Simulation summary

Mg14SnSb in No. 187 by DFT-r2SCAN → imaginary dielectric function ε_2 (interband only) at 3 eV 5.8, imaginary dielectric function ε_2 (interband only) at 5 eV 1.1
Ho2InGe2 in P4/mbm by DFT-r2SCAN → imaginary dielectric function ε_2 (interband only) at 0.5 eV 31, imaginary dielectric function ε_2 (interband only) at 0.75 eV 27, imaginary dielectric function ε_2 (interband only) at 1 eV 30, imaginary dielectric function ε_2 (interband only) at 1.25 eV 30, imaginary dielectric function ε_2 (interband only) at 1.5 eV 25, imaginary dielectric function ε_2 (interband only) at 2 eV 25
HfFePtAl in F-43m by DFT-r2SCAN → imaginary dielectric function ε_2 (interband only) at 3 eV 13, imaginary dielectric function ε_2 (interband only) at 5 eV 12
La3Rh2Zn in No. 123 by DFT-r2SCAN → imaginary dielectric function ε_2 (interband only) at 3 eV 13, imaginary dielectric function ε_2 (interband only) at 5 eV 9.8
SrLa4As5 in No. 71 by r2SCAN+rVV10 → imaginary dielectric function ε_2 (interband only) at 0.5 eV 16, imaginary dielectric function ε_2 (interband only) at 0.75 eV 5.4, imaginary dielectric function ε_2 (interband only) at 1 eV 6.0, imaginary dielectric function ε_2 (interband only) at 1.25 eV 7.2, imaginary dielectric function ε_2 (interband only) at 1.5 eV 7.5, imaginary dielectric function ε_2 (interband only) at 2 eV 5.8
Ba3Pd2Bi3 in No. 63 by r2SCAN+rVV10 → imaginary dielectric function ε_2 (interband only) at 3 eV 11, imaginary dielectric function ε_2 (interband only) at 5 eV 6.4
V2FePt2 in No. 12 by DFT-r2SCAN → imaginary dielectric function ε_2 (interband only) at 0.5 eV 78, imaginary dielectric function ε_2 (interband only) at 0.75 eV 56, imaginary dielectric function ε_2 (interband only) at 1 eV 50, imaginary dielectric function ε_2 (interband only) at 1.25 eV 37, imaginary dielectric function ε_2 (interband only) at 1.5 eV 34, imaginary dielectric function ε_2 (interband only) at 2 eV 27
SrYSi3 in No. 63 by DFT-r2SCAN → imaginary dielectric function ε_2 (interband only) at 3 eV 13, imaginary dielectric function ε_2 (interband only) at 5 eV 8.1
Zr4NbN4 in No. 87 by DFT-r2SCAN → imaginary dielectric function ε_2 (interband only) at 3 eV 11, imaginary dielectric function ε_2 (interband only) at 5 eV 4.9
Mg3Mo2Al18 in No. 227 by DFT-r2SCAN → imaginary dielectric function ε_2 (interband only) at 3 eV 24, imaginary dielectric function ε_2 (interband only) at 5 eV 6.4
K2AgCl3F in No. 71 by r2SCAN+rVV10 → imaginary dielectric function ε_2 (interband only) at 0.5 eV 12, imaginary dielectric function ε_2 (interband only) at 0.75 eV 9.1, imaginary dielectric function ε_2 (interband only) at 1 eV 1.7, imaginary dielectric function ε_2 (interband only) at 1.25 eV 0.52, imaginary dielectric function ε_2 (interband only) at 1.5 eV 0.35, imaginary dielectric function ε_2 (interband only) at 2 eV 1.5
Hf2NbPd in No. 123 by DFT-r2SCAN → imaginary dielectric function ε_2 (interband only) at 3 eV 11, imaginary dielectric function ε_2 (interband only) at 5 eV 12